- NiO2 [Pa-3]: r²SCAN+U D$_{calc}$ 5.54 g/cc